DFT results

compound	space group	case	theory	result
tetragonal Cu6PtZn	P4/mmm, #123	neutral Cu monovacancy (site 1 of 2), 32-atom host supercell	HSEsol	density of states within about 0.4 eV of the Fermi energy 0.206 states/eV per atom
orthorhombic AgSScSe2Sr	Cmcm, #63	neutral Se monovacancy, 36-atom host supercell	DFT-r2SCAN	average nearest-neighbor outward relaxation at the defect site -0.245 Å; greatest distance moved by any host atom 0.875 Å